First-principles data

Compound & Space group & System & Functional & Remark & Result \\
\hline
(010)-oriented orthorhombic Ga₂AlAs₃ surface & Imm2, no. 44 & 6.0 Å film & r2SCAN meta-GGA & - & mean nearest-neighbour distance 2.437 Å; distance between the top and bottom atomic planes of the slab 4.450 Å; min. internuclear distance 2.423 Å \\
rhombohedral VFeBr₆ & R3, no. 146 & freestanding sheet, 1 layer & rev-vdW-DF2 & not the ground state & mean nearest-neighbour distance 2.514 Å; z_max − z_min of the atomic positions 2.903 Å; a-axis lattice constant 6.392 Å \\
Ge2P2Te & P-3m1 & sheet, 1 layer & PBE+D3(BJ) & - & mean nearest-neighbour distance 2.430 Å; z_max − z_min of the atomic positions 7.702 Å; a-axis lattice constant 3.611 Å \\
(110)-oriented tetragonal RuFe₂Ni surface & P4/mmm, no. 123 & 8.4 Å film & DFT (PBEsol) & doubtful: the cells may differ in a second way, such as a distortion that only some of them made, so their differences needn't come from the stated change & mean nearest-neighbour distance 2.436 Å; distance between the top and bottom atomic planes of the slab 6.831 Å; min. internuclear distance 2.400 Å \\
(112̄0)-oriented rhombohedral Zn₂SSe surface & R3m, no. 160 & 5.8 Å film & DFT (PBEsol) & - & mean nearest-neighbour distance 2.303 Å; distance between the top and bottom atomic planes of the slab 4.323 Å; min. internuclear distance 2.248 Å \\
orthorhombic CoCrS₂Br₂ & Pmm2, no. 25 & freestanding sheet, 1 layer & rev-vdW-DF2 & - & mean nearest-neighbour distance 2.346 Å; z_max − z_min of the atomic positions 5.543 Å; a-axis lattice constant 3.438 Å; b 4.557 Å \\
Ga2AlSb3 & C2221 & (110) surface, 17.4 Å film & DFT (PBEsol) & - & mean nearest-neighbour distance 2.663 Å; distance between the top and bottom atomic planes of the slab 16.30 Å; min. internuclear distance 2.637 Å \\
monoclinic CuFeCl₄ & C2/m, no. 12 & freestanding sheet, 2 layers & rev-vdW-DF2 & - & mean nearest-neighbour distance 2.393 Å; z_max − z_min of the atomic positions 8.693 Å; average layer-to-layer distance 5.795 Å \\